First-principles data

Q: What does DFT-r2SCAN give for SbScZr [I4/mmm]?
A: The density ρ is 6.19 g/cc, the energy relative to the most stable decomposition products is 7 meV/atom, the cohesive energy is 4.91 eV/atom and the electronic DOS g(E<sub>F</sub>) is 1.08 per eV per atom.